[RPBE] diffusion of the Co vacancy along the Σ11 (113)[1-10] symmetric tilt grain boundary in fluorite CoSi2 (remark: not checked against measurements): energy of the defect at the boundary minus that of the same defect in bulk CoSi2 = -1.50 eV